DFT results

| Formula | Space group | Method | Remark | Alloy formation enthalpy from the Pmn21 parent compounds Ag₂HgSnSe₄ and Ag₂HgSnS₄ [meV per atom] |
|---|---|---|---|---|
| ordered Ag₂HgSnSe₃.₅S₀.₅ | Pm | LDA | doubtful: it includes the strain energy of another functional's geometry | -0.259 |
| ordered Ag₂HgSnSe₁.₅S₂.₅ | P1 | PBEsol | - | 0.486 |